Calculated properties

- PtFe4 (space group No. 87), Pt-site Zn (ZnPt), 1 out of 5: r2SCAN meta-GGA substitution energy 0.8 eV
- AuHfN (space group No. 166), Au-site Ag (AgAu), 1 out of 8: DFT (PBEsol) substitution energy 0.6 eV
- Ba3SiO5 (space group No. 140), Si-site Te (TeSi), 1 out of 4: PET-OMat-S (machine-learned potential) substitution energy 6.6 eV
- GaPtRh2Sc4 (space group No. 166), Ga-site Sn (SnGa), 1 out of 4: HSE06 hybrid DFT substitution energy 0.4 eV
- Ni6V7 (space group No. 166), vanadium-site Fe (Fe_V) (6-fold site), 1 out of 28: DFT (PBEsol) substitution energy 0.1 eV
- ScZrGa4 (space group F-43m), Ti substituting for Zr, 1 in 4: HSE06 hybrid DFT substitution energy 0.8 eV
- Pd9Hf2La (space group No. 123), Pd-site Au (AuPd) (site 1 of 4), 1 out of 18: r2SCAN meta-GGA substitution energy 0.8 eV
- Ca5Ir3O12 (space group P-62m, #189), substitutional bismuth on the iridium site, 1 of 6 replaced: SOGGA (remark: doubtful: it includes the strain energy of another functional's geometry) substitution energy -0.7 eV
- Pd3IrAs8 (space group No. 148), As-site P (PAs) (next to 1 As and 3 Pd), 1 out of 16: N12 (remark: doubtful: it includes the strain energy of another functional's geometry) substitution energy 0.0 eV
- ilmenite-type ZnSiO3 (space group R-3), Sb substituting for Si, 1 in 8: vdW-DF-C09 (remark: doubtful: it includes the strain energy of another functional's geometry) substitution energy 6.9 eV
- RhCaGe3 (space group No. 107), Ca-site Mg (MgCa), 1 out of 5: HSE06 hybrid DFT substitution energy 2.1 eV
- Sn3GaLa4 (space group No. 25), Ga-site Pb (PbGa), 1 out of 4: r2SCAN+SOC (remark: doubtful: it includes the strain energy of another functional's geometry) substitution energy -0.3 eV
- Mo3Mg2O8 (space group No. 186), Mo-site W (WMo), 1 out of 6: r2SCAN meta-GGA (remark: doubtful: it includes the strain energy of another functional's geometry) substitution energy 0.0 eV
- Ca6NiSb2 (space group P-62m), Sn substituting for Sb, 1 in 12: DFT (PBEsol) substitution energy 1.0 eV
- ordered In0.25Ga0.25Al0.5Sb (space group No. 111), In-site Ge (GeIn), 1 out of 6: HSE06 hybrid DFT substitution energy 0.5 eV
- ordered Cd0.25Hg0.75Te (space group No. 160), Hg-site Li (LiHg) (site 2 of 3), 1 out of 12: DFT-LDA (remark: doubtful: it includes the strain energy of another functional's geometry) substitution energy -0.9 eV